Computed values

## Ba2As2O7 (space group #2), (001) slab
DFT (r2SCAN) results
surface energy: 0.41 J/m2